Calculated properties

Tl2PtCl6 (Fm-3m) was studied in r2SCAN+rVV10, where its occupation n_6s per Tl atom equals 2.0, its thallium 6s band centre (filled states only, valence band top at zero) equals -2.65 eV, its occupation n_6p per Tl atom equals 0.7, its occupation n_5d per Pt atom equals 8.0, its platinum 5d band centre (filled states only, valence band top at zero) equals -3.61 eV and its occupation n_3p per Cl atom equals 5.3.